C dangling bond (backed by three Si) with added OH near the interface of SiO2 on the polar faces of 4H-SiC, at a depth of 0.9 Å in 4H-SiC, measured from interface 2 between its C face (000$\bar{1}$) and SiO$_{2}$ by DFT-HSE06 (remark: one site in one model; the site was built around H, so may be tight; a lower structure may be missing; not checked against measurements) -> passivation reaction energy (negative if exothermic) exchanging atoms with O2 molecules and H2 molecules (Fermi level at mid-gap of 4H-SiC) -2.83 eV, passivation reaction energy (negative if exothermic) from H2O, releasing 1/2 H2 (Fermi level at mid-gap of 4H-SiC) -0.21 eV